Compound	Symmetry	Case	Method	Remark	Result	measured
Au1 Ni1 Ti2	P4mm	-	PET-OMat-S (machine-learned potential)	-	frequency of the lowest Γ-point optical mode (negative values denote imaginary frequencies) 116.5 cm⁻¹	-
RbCdClBr2	P21/m	-	hybrid DFT (HSE06)	-	calculated minimum direct energy gap 4.326 eV	-
Ba2 S1 Se1 Te2	P1	(001)-plane biaxial strain: +2.4%	hybrid DFT (HSE06)	-	calculated minimum direct energy gap 1.585 eV; strain energy Es 6.148 meV/atom; mean in-plane stress σ∥ (positive = tensile) 1.072 GPa	-
Au1 Cu1 In4	I422	-	DFT (r2SCAN)	without LO-TO splitting	highest-frequency Γ mode without LO–TO splitting 170 cm⁻¹	-
Ca2 S3 Y1	P-3m1	uniaxial [0001] strain of +3%, laterally clamped	DFT (PBEsol)	without LO-TO splitting	highest-frequency Γ mode without LO–TO splitting 295 cm⁻¹	-
TiAuAl2	P4/mmm	-	BLYP	-	N(E) within ~0.2 eV of EF 0.536 states/eV per atom; ⟨vF⟩ 4.470 10⁵ m/s	-
Cd2 Mg1 Te3	Cmc21	-1.5% [001] uniaxial strain	DFT (r2SCAN)	-	strain energy Es 1.273 meV/atom; uniaxial stress (+ tensile, − compressive) -0.775 GPa	-
2H-tantalum disulfide	P63/mmc	+1.5% [1-100] uniaxial strain	rev-vdW-DF2	-	frequency of the lowest Γ-point optical mode (negative values denote imaginary frequencies) 25.74 cm⁻¹	-
Hf2 In1 N1	R3m	-	WC	-	N(E) within ~0.2 eV of EF 0.384 states/eV per atom; ⟨vF⟩ 4.532 10⁵ m/s	-
Ge1 S1 Se1	P3m1	-	r²SCAN+D3(BJ)	-	density 4.776 g/cm^3; mean NN distance 2.474 Å; cell length a 3.501 Å; unit-cell parameter c 18.05 Å; mean bond length between the Ge site and its 6 nearest neighbours 2.479 Å	Ge1 S1 Se1 (α): density = 4 g/cm³
Hf1 Ni2 Si2	I4/mmm	under an applied pressure of 15 GPa	hybrid DFT (HSE06)	-	N(E) within ~0.2 eV of EF 0.331 states/eV per atom	-
Ge8 Si3 Sn1	Pmm2	-	PET-MAD-S 1.6 (machine-learned potential)	-	frequency of the lowest Γ-point optical mode (negative values denote imaginary frequencies) 48.73 cm⁻¹	-